{"formula": "4H-silicon carbide", "case": "nitrogen in an interstitial position neighboring carbon-site sulfur, at the h site of C, total magnetic moment 1 μ_B for q = 0 and 0 μ_B for q = -1, metastable configuration for q = -1", "xc": "DD-r2SCAN", "remark": "one charge is never the lowest (negative U); such values missed their lab check", "E_rel (q = 0, from the q = -1 geometry) [eV]": 0.46, "Huang–Rhys factor in charge state 0, starting from the geometry of charge state -1": 7.4, "accepting-mode phonon energy ħΩ for charge state 0, along the 0/-1 configuration coordinate [meV]": 55, "E_rel (q = -1, from the q = 0 geometry) [eV]": 0.26, "Huang–Rhys factor in charge state -1, starting from the geometry of charge state 0": 4.3, "accepting-mode phonon energy ħΩ for charge state -1, along the 0/-1 configuration coordinate [meV]": 49}
{"formula": "monoclinic HfO2", "sg": "P21/c", "case": "F on O's site next to Sn on Hf's site, charge 0, spin 1/2, on the O site with 3 Hf at a mean 2.08 Å, about C1 symmetry, nucleus: Sn with 5 O at 2.05 to 2.32 Å and 1 F at 2.34 Å, part of the defect and with the most spin", "xc": "r2SCAN on HSE06 geometries", "remark": "this charge is never the stable one; the isotropic part lacks core polarization", "isotropic component of the tin-119 hyperfine tensor [MHz]": -26713, "anisotropic part (A∥ − a)/2 of the ¹¹⁹Sn hyperfine interaction [MHz]": -92.1}
{"formula": "(101) surface of α-cristobalite SiO₂ with 4.9 Q³ silanols/nm²", "case": "band of the Si-O stretch of O bonded to Hf and Si (mixed with the Hf-O stretch of O bonded to Hf and Si; one mode per cell) at the reacting site after the step Hf-O-H* + TiCl4 → Hf-O-TiCl3* + HCl (earlier: HfCl4 binds at O-H and loses Cl as HCl, then H2O replaces the grafted group's Cl with OH, releasing HCl (three times)), 1.6 nm² per periodic cell", "xc": "r2SCAN+rVV10", "remark": "the product may have lower forms", "average bond length for the stretching mode [Å]": 1.621, "longitudinal Cartesian force constant between the bonded atoms [eV/Å²]": 24.1, "participation of the named motion in the band [%]": 66}
{"formula": "w-aluminum nitride", "case": "nitrogen-site oxygen neighboring aluminum-site hafnium, charge -1, Cs symmetry, atom: the defect's O, with 3 Al and 1 Hf as neighbours", "xc": "r2SCAN", "largest wavenumber from the one-atom partial Hessian (rest of the lattice frozen) [1/cm]": 703, "Einstein-oscillator wavenumber ν̃_E for one atom vibrating along its second-stiffest axis in an otherwise rigid lattice [1/cm]": 580, "lowest vibrational wavenumber from the single-atom partial Hessian (all other atoms frozen) [1/cm]": 468}
{"formula": "hydroxylated α-Al2O3(0001), with 15.3 bridging OH per nm²", "case": "C atom (in a molecule with no bond to the surface; bonded to 2 H, N and C) of intact adsorbed BuNH2, coverage 0.73 per nm²", "xc": "HSE06 ΔSCF on r2SCAN+rVV10 geometries", "remark": "not checked against measurements", "core-level C 1s binding-energy shift (relative to C bonded to 2 H, N and C in gaseous BuNH2) [eV]": -0.89}
{"formula": "oxygen vacancy in amorphous In–Si–O (In:Si = 14:1)", "case": "averaged over sites", "xc": "HSE06", "remark": "a learned potential made the glass; probably too shallow; leaves out levels buried in the valence band, so may be too shallow; some of its traps are shallow in r2SCAN, and may ionise in a larger cell", "filled KS defect level vs. CBM, q = 0 [eV]": -0.82}
{"formula": "bare Ru(0001)", "case": "band of the rock of CH3 bonded to N (the highest in wavenumber of 3 such; one mode per cell) at the reacting site before the step NMe2* → NMe* + CH3* (earlier: NMe2 is adsorbed alone), 1.0 nm² cell", "xc": "PBEsol", "remark": "such values missed their lab check in r2SCAN+rVV10", "ν̃_harm [1/cm]": 1159}
{"formula": "a-In–Ga–Zn–O with cation ratio In:Ga:Zn = 1:3:6", "case": "Zn atom (bonded to 4 O; 3.79 Å from the defect) at interstitial H (charge -1; as a hydroxyl; nearest metals Zn at 2.6 Å, Zn at 2.7 Å, Zn at 2.9 Å, Ga at 3.0 Å and In at 3.2 Å)", "xc": "HSE06 on r2SCAN geometries", "remark": "such values missed their lab check; a learned potential made the glass; it may ionize in a larger cell; metals trap two of the electrons, and in HSE06 such forms are almost never as stable as charge +1; the sign means little, as η is near 1", "⁶⁷Zn NMR quadrupolar coupling parameter C_Q [MHz]": -12.1}
{"formula": "near-interface O vacancy with incorporated F in the Si₄O₅N₂/Si(001) stack", "case": "4.7 Å deep in a-Si₄O₅N₂, measured from interface 1", "xc": "HSE06", "remark": "one site in one model; its depth differs with its charge; not checked against measurements", "Eb,F (positive if bound) w.r.t. interstitial F 4.7 Å into amorphous Si₄O₅N₂ at EF = EC(Si) [eV]": 1.66}
{"formula": "a-In–Ga–Zn–O with cation ratio In:Ga:Zn = 3:2:1", "case": "O atom (bonded to 1 In and 2 Ga at 1.86 to 2.21 Å), melt-quench model no. 4, without defects", "xc": "LAK on r2SCAN geometries", "remark": "such values missed their lab check; a learned potential made the glass", "C_Q(¹⁷O) [MHz]": 4.95}
{"formula": "NiPr₂⁻ + TaF₄ fragmentation channel in DEA to gaseous TaF₄(NiPr₂)", "xc": "B2GP-PLYP-D3(BJ)//ωB97X-D3(BJ)", "remark": "not checked against measurements", "0 K thermochemical threshold energy [eV]": 3.26}
{"formula": "amorphous GaZnO_x (Ga/Zn = 2/1)", "case": "O atom (bonded to 1 Ga and 2 Zn; 3.86 Å from the defect) at an O vacancy holding two H (charge +2; as one H on metal and a hydroxyl; the missing O was bonded to 2 Ga and 1 Zn; nearest metals Ga at 1.8 Å, Ga at 1.9 Å, Zn at 3.2 Å, Ga at 3.4 Å and Ga at 3.5 Å)", "xc": "r2SCAN", "remark": "not checked against measurements; a learned potential made the glass; without the cell's charged background, about 0.2 eV higher per unit of positive charge; with the core hole its sign may differ", "initial-state O 1s core-level binding energy shift relative to the O average in the defect-free film [eV]": -0.13, "initial-state chemical shift of the O 1s XPS binding energy from the same atom's defect-free value [eV]": 0.11}